DFT results

PET-OMAD-S+D3(BJ) (machine-learned potential) run on orthorhombic sulfurous anhydride (Aea2), at 2 GPa finished: lowest optical phonon at the zone centre (negative if imaginary) = 67.25 cm⁻¹
DFT-PBEsol run on trigonal AlB2Sb3 (P3m1) finished: lowest optical phonon at the zone centre (negative if imaginary) = 49.36 cm⁻¹